DFT-PBE gives a two-dimensional structure of chromium sulfur bromide (CrSBr) an E$_{vac}$ − E$_{VBM}$ of 5.59 eV.